Computed values

## Zr2PdAuGa2 (P-6m2), 1 + 1 superlattice
r2SCAN results
Debye temperature (elastic): 309.9 K

## AlTiZrHfN (Amm2), superlattice period 1 + 1
r2SCAN results
mean separation ⟨d⟩ between titanium and its 2 closest neighbors: 2.110 Å

## SnPbCdZnK₄ (Cm)
r2SCAN results
mean atomic volume: 37.0 Å³/atom

## CrMnB₄ (P6/mmm), superlattice period 2 + 2
HISS results
magnetic moment: 0.87 Bohr magnetons per atom

## SnGeSeTe (R3m)
MACE-MPA-0 (machine-learned potential) results
heat of formation: -0.27 eV/atom

## LuY (P-6m2), superlattice period 1 + 1
SevenNet-0 (machine-learned potential) results
remark: doubtful: it relaxed to a cell whose proportions differ from the given one's by over 8%
heat of formation: 0.00 eV/atom

## Ga₄LaMg (F-43m)
TM results
density of states N(E) averaged over approximately E_F ± 0.4 eV: 0.696 states/eV per atom

## HgZnMg₄As₄ (P3m1), superlattice period 2 + 2
r2SCAN results
mean atomic volume: 20.8 Å³/atom

## V₂CrC (Cmcm)
PBEsol results
calculated bandgap energy: 0.00 eV

## V6RhGa (Pm-3)
PBEsol results
density of states N(E) averaged over approximately E_F ± 0.4 eV: 1.129 states/eV per atom

## Au₂TiSc (P2/m), superlattice period 2 + 2
PBEsol results
mean atomic volume: 17.6 Å³/atom

## AlGaIn₂Sb₂As₂ (Cm), superlattice period 4 + 4
r2SCAN results
heat of formation: -0.31 eV/atom

## B2AsP (P-4m2), 1 + 1 superlattice
r2SCAN results
directional harmonic mean hole mass ⟨1/m_h*⟩⁻¹: 0.243 m₀
median energy of optical transitions: 6.183 eV

## NiPdSi (P4/nmm)
AM05 results
remark: doubtful: it includes the strain energy of another functional's geometry
heat of formation: -0.75 eV/atom

## Cd₂RbCsSb₂ (P4mm)
HSE06 results
heat of formation: -0.47 eV/atom

## CuScS2 (I-42d)
HSE12s results
onset of the high-absorption region (α ≥ 10/μm): 3.232 eV
optical reflectance for 589 nm light: 21.79 %
real part of the complex refractive index at 589 nm: 2.751
extinction coefficient κ (λ = 589 nm): 0.000
real part of the complex refractive index at 193 nm: 2.495
extinction coefficient κ (λ = 193 nm): 1.064